DFT results

| Compound | Case | Method | Remark | ΔE‡ (from the adsorbed state) [eV] |
|---|---|---|---|---|
| α-cristobalite SiO2(101) terminated by 4.9 non-geminal single silanol groups per nm² | reaction O-Ni(iPr-amd)* + H2 → O-NiH* + HiPr-amd (co-reactant's ligand exchange; following O-H* + Ni(iPr-amd)2 → O-Ni(iPr-amd)* + HiPr-amd; the grafted Ni is bonded to one O and one OH of the surface; iPr-amd = N,N'-diisopropylacetamidinato), slab model with a 1.63 nm² lateral cell | HSE06-D3(BJ)//r²SCAN+rVV10 | r2SCAN+rVV10 missed its lab check on barriers; a spin crossing wasn't calculated; the reference surface isn't in its lowest form; the reference surface relaxed to a lower form; the saddle may be that of another motion; the surface has already gained unpaired spins | 1.02 |